According to LAK + Boltzmann transport with a constant mean free path, Pd2 Si1 Y1 [Pnma, no. 62] (r2SCAN-relaxed structure, c < b < a) (remark: the same calculation in r2SCAN missed its lab check; so anisotropic that a polycrystal's value can lie far from the mean) has an ordinary Hall effect (OHE) coefficient in a weak a-axis magnetic field at 295 K (negative for electrons) of -3.33 ×10⁻¹⁰ m³/C, an ordinary low-field Hall coefficient RH for B ∥ b at 295 K (negative for electrons) of 4.17 ×10⁻¹⁰ m³/C, a weak-field ordinary Hall constant at 295 K for a c-axis field (positive if hole-like) of -6.50 ×10⁻¹⁰ m³/C and a low-field ordinary Hall constant at 295 K, averaged over field directions (positive if hole-like) of -1.89 ×10⁻¹⁰ m³/C.
At the HSE06 + Boltzmann transport with a constant relaxation time level, Sc3P [Pnma] (r2SCAN structure, axes c < a < b) (remark: the same calculation in r2SCAN missed its lab check on Hall coefficients for a constant mean free path; the mean Hall coefficient's sign depends on the scattering that is assumed) shows an ordinary Hall effect (OHE) coefficient in a weak a-axis magnetic field at 295 K (negative for electrons) of 19.9 ×10⁻¹⁰ m³/C, an ordinary low-field Hall coefficient RH for B ∥ b at 295 K (negative for electrons) of -10.2 ×10⁻¹⁰ m³/C, a weak-field ordinary Hall constant at 295 K for a c-axis field (positive if hole-like) of 39.0 ×10⁻¹⁰ m³/C and a low-field ordinary Hall constant at 295 K, averaged over field directions (positive if hole-like) of 16.2 ×10⁻¹⁰ m³/C.
According to PBEsol + Boltzmann transport with electron-phonon scattering, Mo1 Pt2 [Immm, no. 71] (lattice parameters a < b < c) (remark: the same calculation in r2SCAN missed its lab check on Hall coefficients for a constant mean free path; the lattice has imaginary phonons at 295 K in one or more functionals; so anisotropic that a polycrystal's value can lie far from the mean) has an ordinary Hall effect (OHE) coefficient in a weak a-axis magnetic field at 295 K (negative for electrons) of 3.17 ×10⁻¹⁰ m³/C, an ordinary low-field Hall coefficient RH for B ∥ b at 295 K (negative for electrons) of 2.05 ×10⁻¹⁰ m³/C, a weak-field ordinary Hall constant at 295 K for a c-axis field (positive if hole-like) of 3.55 ×10⁻¹⁰ m³/C, a low-field ordinary Hall constant at 295 K, averaged over field directions (positive if hole-like) of 2.92 ×10⁻¹⁰ m³/C and a phonon-limited μH at 295 K (from directional averages) of 21 cm²/Vs.
According to LAK + Boltzmann transport with a constant relaxation time, Heusler MgNi₂Sn (r2SCAN-relaxed structure) (remark: the same calculation in r2SCAN missed its lab check on Hall coefficients for a constant mean free path) has an ordinary RH at 295 K (low-field limit, negative if electron-like) of 0.376 ×10⁻¹⁰ m³/C.
At the r2SCAN + Boltzmann transport with a constant relaxation time level, P1 V2 [Pnma, no. 62] (r²SCAN geometry, b < a < c setting) (remark: this method missed its lab check on Hall coefficients for a constant mean free path) shows an ordinary Hall effect (OHE) coefficient in a weak a-axis magnetic field at 295 K (negative for electrons) of -1.69 ×10⁻¹⁰ m³/C, an ordinary low-field Hall coefficient RH for B ∥ b at 295 K (negative for electrons) of -3.01 ×10⁻¹⁰ m³/C, a weak-field ordinary Hall constant at 295 K for a c-axis field (positive if hole-like) of -1.97 ×10⁻¹⁰ m³/C and a low-field ordinary Hall constant at 295 K, averaged over field directions (positive if hole-like) of -2.22 ×10⁻¹⁰ m³/C.
According to PBEsol + Boltzmann transport with a constant relaxation time, B2 C1 Lu1 Ni2 [I4/mmm, no. 139] (r2SCAN-relaxed structure) (remark: the same calculation in r2SCAN missed its lab check on Hall coefficients for a constant mean free path) has an ordinary Hall effect (OHE) coefficient in a weak a-axis magnetic field at 295 K (negative for electrons) of -1.65 ×10⁻¹⁰ m³/C, a weak-field ordinary Hall constant at 295 K for a c-axis field (positive if hole-like) of -2.03 ×10⁻¹⁰ m³/C and a low-field ordinary Hall constant at 295 K, averaged over field directions (positive if hole-like) of -1.78 ×10⁻¹⁰ m³/C.
According to PBEsol + Boltzmann transport with a constant mean free path, BaOs2P2 [I4/mmm] (r2SCAN structure) (remark: the same calculation in r2SCAN missed its lab check; so anisotropic that a polycrystal's value can lie far from the mean) has an ordinary Hall effect (OHE) coefficient in a weak a-axis magnetic field at 295 K (negative for electrons) of 3.71 ×10⁻¹⁰ m³/C, a weak-field ordinary Hall constant at 295 K for a c-axis field (positive if hole-like) of -0.024 ×10⁻¹⁰ m³/C and a low-field ordinary Hall constant at 295 K, averaged over field directions (positive if hole-like) of 2.47 ×10⁻¹⁰ m³/C.
According to HSE06 + Boltzmann transport with a constant mean free path, Ga1 Li1 Mg2 [Fm3̄m, no. 225] (r2SCAN-relaxed structure) (remark: the same calculation in r2SCAN missed its lab check) has an ordinary RH at 295 K (low-field limit, negative if electron-like) of -0.133 ×10⁻¹⁰ m³/C.
According to HSE06 + Boltzmann transport with a constant relaxation time, Ba1 Mg4 Si3 [P4/mmm, no. 123] (r2SCAN-relaxed structure) (remark: the same calculation in r2SCAN missed its lab check on Hall coefficients for a constant mean free path; its Fermi surface is small, so slight doping could change this greatly) has an ordinary Hall effect (OHE) coefficient in a weak a-axis magnetic field at 295 K (negative for electrons) of 104 ×10⁻¹⁰ m³/C, a weak-field ordinary Hall constant at 295 K for a c-axis field (positive if hole-like) of -131 ×10⁻¹⁰ m³/C and a low-field ordinary Hall constant at 295 K, averaged over field directions (positive if hole-like) of 25.9 ×10⁻¹⁰ m³/C.
According to PBEsol + Boltzmann transport with a constant mean free path, Cl6 N1 Sc4 [Pbam, no. 55] (r2SCAN-optimized geometry with lattice parameters c < a < b) (remark: the same calculation in r2SCAN missed its lab check; so anisotropic that a polycrystal's value can lie far from the mean; numerically unsure, as it hardly conducts in one direction) has an ordinary Hall effect (OHE) coefficient in a weak a-axis magnetic field at 295 K (negative for electrons) of -49.9 ×10⁻¹⁰ m³/C, an ordinary low-field Hall coefficient RH for B ∥ b at 295 K (negative for electrons) of -48.4 ×10⁻¹⁰ m³/C, a weak-field ordinary Hall constant at 295 K for a c-axis field (positive if hole-like) of 76.9 ×10⁻¹⁰ m³/C and a low-field ordinary Hall constant at 295 K, averaged over field directions (positive if hole-like) of -7.13 ×10⁻¹⁰ m³/C.
According to r2SCAN + spin-orbit coupling + Boltzmann transport with a constant mean free path, Ni12 P7 Zr2 [P6̄, no. 174] (r2SCAN-relaxed structure) (remark: the same calculation in r2SCAN missed its lab check; the mean Hall coefficient's sign depends on the scattering that is assumed; so anisotropic that a polycrystal's value can lie far from the mean) has an ordinary Hall effect (OHE) coefficient in a weak a-axis magnetic field at 295 K (negative for electrons) of 5.50 ×10⁻¹⁰ m³/C, a weak-field ordinary Hall constant at 295 K for a c-axis field (positive if hole-like) of -17.3 ×10⁻¹⁰ m³/C and a low-field ordinary Hall constant at 295 K, averaged over field directions (positive if hole-like) of -2.09 ×10⁻¹⁰ m³/C.
At the HSE06 + Boltzmann transport with a constant mean free path level, Lu3Ru [Pnma] (r2SCAN structure, axes c < a < b) (remark: the same calculation in r2SCAN missed its lab check) shows an ordinary Hall effect (OHE) coefficient in a weak a-axis magnetic field at 295 K (negative for electrons) of -7.07 ×10⁻¹⁰ m³/C, an ordinary low-field Hall coefficient RH for B ∥ b at 295 K (negative for electrons) of -20.9 ×10⁻¹⁰ m³/C, a weak-field ordinary Hall constant at 295 K for a c-axis field (positive if hole-like) of -3.82 ×10⁻¹⁰ m³/C and a low-field ordinary Hall constant at 295 K, averaged over field directions (positive if hole-like) of -10.6 ×10⁻¹⁰ m³/C.